The band of the bend of OH bonded to Si (mixed with the motion of the slab's own bonds; the lower in wavenumber of 2 such; one mode per cell) at the reacting site before the step O-H* + SiHCl3 → O-SiHCl2* + HCl on amorphous SiO2 with 4.1 OH/nm² (1.5 nm² cell) was studied in DFT (PBEsol) (remark: such values missed their lab check in r2SCAN+rVV10; one small patch, and a learned potential made the glass; less sure, as it couples to atoms that were held), where its harmonic wavenumber equals 812 cm⁻¹.